* bare (100) face of TiN, reaction Mo(NtBu)2(NMe2)2 → Mo(NtBu)2(NMe2)* + NMe2* (Mo(NtBu)2(NMe2)2 = bis(tert-butylimido)bis(dimethylamido)molybdenum) at a full inhibitor layer of pyridine (bound by pyridine → C5H4N* + ½ H2; 4.5 per nm²), less one molecule per cell,, simulation cell cross-section 1.78 nm²: r2SCAN+rVV10 (remark: not checked against measurements; from a constrained structure, not a true saddle) saddle-point energy relative to the isolated reactants 0.56 eV, E$_a$ from the adsorbed state 1.30 eV, TS energy on the inhibited surface relative to that on the uninhibited surface, each at its best site 3.59 eV
* uncovered Rh(111) surface, reaction Br* + H* → HBr (ligand's removal by adsorbed hydrogen; following HBr → Br* + H*), periodic surface cell, 0.99 nm²: r2SCAN+rVV10 (remark: not checked against measurements; r2SCAN+rVV10's magnetism here may be an artefact; the products lie above the transition state; the saddle covers only part of the step) E$_a$ 0.16 eV, overall energy barrier including desorption (largest rise from any state to a later one) 2.54 eV
* the gas-phase reaction Al(CH3CH(CH3)O)(C2H5)2 → Al(C2H5)2(CH3) + CH3CHO: PBE0-D3(BJ) magnitude of the imaginary frequency at the transition state 240 cm-1, r‡(C–C), breaking bond 2.354 Å, TS Al···O distance (bond cleavage) 1.898 Å, d$_{TS}$(Al-C), forming bond 2.083 Å
* the aqueous reaction H2O2 + Hf(OH)3(OHf(OH)3) → Hf(OH)3(OOH) + Hf(OH)4, undissociated molecules at 1 mol/L in pure water, no explicit solvent: LC-ωPBE-D3(BJ)/SMD//B3LYP-D4 (remark: checked against only a few measurements) ΔG$_{rxn}$ at 25 °C 6.7 kJ/mol
* clean (110) surface of tungsten, reaction Hf(OiPr)4 → C12H27HfO4* + H* (by C-H scission; Hf(OiPr)4 = tetraisopropoxohafnium) at a full inhibitor layer of bis(dimethylamino)dimethylsilane (bound by SiMe2(NMe2)2 → SiC4H12N* + C2H6N*; 1.3 per nm²), simulation cell cross-section 1.48 nm²: rev-vdW-DF2//r2SCAN+rVV10 (remark: not checked against measurements; the inhibitors move aside, over an unknown barrier) reaction energy with the products still adsorbed, referenced to the separated reactants -0.23 eV
* electron-induced heterolytic cleavage GeF$_3$Cl → GeF$_3$⁺ + Cl⁻ in the gas phase: B2GP-PLYP-D3(BJ)//ωB97X-D3(BJ) (remark: not checked against measurements) 0 K thermochemical threshold energy 10.54 eV
* β-Si$_3$N$_4$(0001) with surface group densities of 6.0 nm⁻² for NH$_2$ and 6.0 nm⁻² for NH, etch step (*N)2(*NH)Si(OH) + HF(g) + H2O(g) → (*N)2SiF(OH)···*NH2 + H2O(g) (HF adding across the Si-N back bond (to *NH), with H2O as the proton's relay), supercell cross-section 1.50 nm²: HSE06-D3(BJ)//r2SCAN+rVV10 with a ωB97M-V cluster correction (remark: r2SCAN+rVV10 missed its lab check on barriers; a better way to the gas may need less) overall energy barrier (largest increase from any state to a subsequent one, including desorption) 1.87 eV
* Lu$_3$Ni$_6$Si$_2$ (space group Im$\bar{3}$m, #229), cell and coordinates from the r²SCAN meta-GGA: DFT-PBEsol mean Fermi velocity v$_F$ 2.36 ×10⁵ m/s